DFT results

## clean W(110), SiH2I2 adsorbed on a full inhibitor layer of butanethiol (bound by BuSH → C4H9* + S* + ½ H2; 2.7 per nm²), less one molecule per cell,, slab cell with a surface area of 1.48 nm²
r2SCAN+rVV10 results
closest I···W contact, I of the molecule to W of the surface: 2.80 Å
closest Si···W contact, Si of the molecule to W of the surface: 2.47 Å
z-position of the precursor Si relative to the top heavy atom of the undisturbed layer: -2.4 Å
net Bader charge on the adsorbed molecule: -0.96 e